- α-quartz SiO$_2$(0001) with 9.7 geminal silanols per nm², band of the antisymmetric Si-O stretch of O bonded to two Si (one mode per cell) at the reacting site after the step O-H* + SiMe3(NMe2) → O-SiMe3* + HNMe2, slab model with a cell area of 1.4 nm²: rev-vdW-DF2 (remark: such values missed their lab check in r2SCAN+rVV10; the product may have lower forms) harmonic wavenumber 980 1/cm